Calculated properties

Y2Ru3Ga (P6_3/mmc, hexagonal) was studied in r²SCAN, where its mean Bader charge on yttrium atoms equals 1.56 e, its mean Bader charge on ruthenium atoms equals -0.97 e and its mean Bader charge on gallium atoms equals -0.20 e.

Within r²SCAN, La2Au3Al5 (Ibam, orthorhombic) is found to have a mean Bader charge on lanthanum atoms of 1.52 e, a mean Bader charge on gold atoms of -2.69 e and a mean Bader charge on aluminum atoms of 1.00 e.

Mg14HfSb (Amm2, orthorhombic) was studied in r²SCAN, where its mean Bader charge on magnesium atoms equals 0.50 e, its mean Bader charge on hafnium atoms equals -3.77 e and its mean Bader charge on antimony atoms equals -2.44 e.

Within r²SCAN+rVV10, In4As3Te (I-42m) is found to have a mean Bader charge on indium atoms of 0.75 e, a mean Bader charge on arsenic atoms of -0.78 e and a mean Bader charge on tellurium atoms of -0.67 e.

AgMg2InSe4 (Cm, monoclinic) was studied in r²SCAN+rVV10, where its mean Bader charge on silver atoms equals 0.31 e, its mean Bader charge on magnesium atoms equals 1.65 e, its mean Bader charge on indium atoms equals 1.16 e and its mean Bader charge on selenium atoms equals -1.19 e.

Within r²SCAN, Mn2Pd2Au3 (C2/m, monoclinic) is found to have a mean Bader charge on manganese atoms of 1.01 e, a mean Bader charge on palladium atoms of -0.27 e and a mean Bader charge on gold atoms of -0.49 e.

Within r²SCAN, Ti2MnRh (P4/mmm, tetragonal) is found to have a mean Bader charge on titanium atoms of 1.31 e, a mean Bader charge on manganese atoms of -1.14 e and a mean Bader charge on rhodium atoms of -1.48 e.

Within r²SCAN+rVV10, K3PS4 (Pnma) is found to have a mean Bader charge on potassium atoms of 0.83 e, a mean Bader charge on phosphorus atoms of 1.59 e and a mean Bader charge on sulfur atoms of -1.02 e.